DFT results

r2SCAN predicts that Gaᵢ diffusion in α-quartz SiO₂ (P3₂21) (path: the lowest for long-range travel along one line, charge +1) (remark: not checked against measurements) has a lowest principal component of the activation elastic dipole tensor, transition state minus the orientation average of the ground state (positive if the crystal expands) of -4.3 eV, a middle principal value of the elastic dipole difference between the transition state and the orientational average of the ground state, positive for expansion of 0.8 eV and a largest principal value of the saddle-point elastic dipole tensor relative to the orientationally averaged ground-state dipole tensor (positive for lattice expansion) of 3.7 eV.
a collision-limit estimate on ωB97M-V//PBE0-D3(BJ) gives the gas-phase reaction In(OEt)3 → In(OEt)2 + OEt (remark: not checked against measurements) a log10 of the upper limit to the high-pressure-limit rate constant (s⁻¹) at 200 °C of -11.6, a log10 of the upper limit to the high-pressure-limit rate constant (s⁻¹) at 300 °C of -6.0 and a log10 of the upper limit to the high-pressure-limit rate constant (s⁻¹) at 400 °C of -2.1.
HSE06 on r2SCAN geometries predicts that an In atom (with a share of the trapped electrons; neighbours O at 2.12, 2.13, 2.14 and 2.34 Å; nearest metal In at 3.00 Å; 1.79 Å from the defect) at an O vacancy (charge 0; the missing O was bonded to 3 In; nearest metals In at 1.8 Å, In at 2.2 Å, In at 2.3 Å, In at 2.8 Å and Ga at 3.8 Å) in amorphous In-Ga oxide (In:Ga = 3:1) (remark: such values missed their lab check, which had only other elements; a learned potential made the glass) has a ¹¹⁵In quadrupolar coupling constant C_Q of 243 MHz and an EFG asymmetry parameter η of 0.62.
r2SCAN predicts that O vacancy with added Cl near the amorphous HfO₂/amorphous In₂O₃ interface (d_int = 2.4 Å (in a-In₂O₃, from interface #1)) (remark: one site in one model; a lower structure may be missing; includes a wider rearrangement of the stack; not checked against measurements) has a binding energy Eb referenced to an isolated Cl atom, positive for a bound state, with the defect charge unchanged at +2 of -0.07 eV.
r2SCAN+rVV10 predicts that rearranged OH-terminated amorphous InGaZnO₄ after adsorption of 1.7 HCl/nm² (1.16 nm^2 surface supercell) (remark: a rebuilt layer, which a real surface needn't reach; from a provisional projection; one patch of a glass that a learned potential made) has a mean Cl-Ga ICOHP for added chlorine bonded to 1 Ga of -6.67 eV and an average Cl–Ga ICOBI of added Cl atoms coordinated to 1 Ga of 0.83.
r2SCAN gives substitutional F on the O site in amorphous In-Zn-O (In:Zn = 1:2) (at an O site originally bonded to Zn at 2.02 Å, In at 2.09 Å, In at 2.13 Å, Zn at 2.22 Å, Fermi level at the conduction band minimum, against ½F2 and ½O2) (remark: a learned potential made the glass; not checked against measurements; one site in one model; may include the glass's own relaxation) an energy required to form the defect in charge state +1 of -0.92 eV.
optB88-vdW on rev-vdW-DF2 geometries predicts that an ordered monolayer of the thiol C11H24S (R-SH → RS* + ½ H2, R = undecyl) on bare Co(0001) (4.76 molecules per nm², 1 per cell) (remark: not checked against measurements; noisy by about 0.05 eV) has a work function of the bare surface of 5.24 eV.
PBEsol predicts that rs-MgO (16-f.u. supercell, 6 Mg replaced with Be) (single stress-free SQS, space group P1, pseudocubic axes a ≤ b ≤ c, single-domain response at 0 K and constant strain) (remark: not checked against measurements; the rock-salt cell is probably only metastable; the rock-salt cell is far from its ideal form; r2SCAN+rVV10 misses the rise in permittivity seen in real (Be,Mg)O films) has a secant permittivity along b between ±1 MV/cm of 12.2, an induced polarisation along the b axis at 1 MV/cm, in the stiffer sense of 0.99 μC/cm², an ESD at 1 MV/cm along b (stiffer bias polarity) of 0.50 J/cm³, an induced polarization ΔP at E = 1 MV/cm in the more polarizable sense of b of 1.00 μC/cm² and an ESD at 1 MV/cm along b (softer bias polarity) of 0.50 J/cm³.